DFT results

At the HSE06-D3(BJ)//r2SCAN+rVV10 level, the reaction O-H* + RuCpEt(CO)2 → O-Ru(C5H5)(CO)2* + C2H6 (RuCpEt(CO)2 = dicarbonyl(cyclopentadienyl)(ethyl)ruthenium) on methylated amorphous SiO2 (a model of SiOCH), with 2.8 Si-CH3 and 1.4 OH per nm² (1.45 nm² cell) (remark: not checked against measurements; one patch of a glass that a learned potential made; the slab may have a lower form) shows an energy change of reaction from isolated reactants to adsorbed products of -0.95 eV, an energy of the separated products relative to the separated reactants of -0.57 eV and a ΔE_des (gaseous product) of 0.38 eV.
At the rev-vdW-DF2 level, the reaction SiH4* + Cl* → SiH3* + HCl* on Si-terminated C54-TiSi2(111) precovered with 7.3 Cl per nm² (slab cell with a surface area of 1.36 nm²) (remark: not checked against measurements; the surface itself rearranges; the layer rearranges into a lower form than its reference; an adsorbed state may be short-lived; the layer has a lower arrangement that the search missed; may include a further rebuilding of the surface) shows an energy of reaction with all species adsorbed separately of 0.56 eV.